DFT results

Within PBEsol ΔSCF on r2SCAN+rVV10 geometries, a surface Si atom (bonded to 3 Si, and to Mo of the adsorbate; 0.1 Å below the adsorbate-free surface's top heavy atom) beside reacted Mo(CO)6 (split into C5MoO5 (on Si) and CO (on Si)) on bare Si(100) p(2×2) surface with tilted dimers (coverage 0.85 per nm²) (remark: its lab check passed, but had no case like this; other products may be lower) is found to have a Si 2p3/2 core-level binding energy (CLBE, from the surface's pre-adsorption vacuum level, aligned to one measured peak) of 104.59 eV and a Si 2p3/2 core-level shift with respect to the substrate line of 0.25 eV.